Compound  Space group  System  Theory  Remark  Result
Ga1 In4 P2 Sb3  #1  zinc dopant on an indium site (site 1 of 4), 1 out of 16  r²SCAN+D4+SOC  -  theoretical energy gap between occupied and unoccupied states 0.000 eV
Ag1 Ga1 Te3 Zn1  #8  -  AM05  doubtful: it includes the strain energy of another functional's geometry  heat of formation -0.22 eV atom⁻¹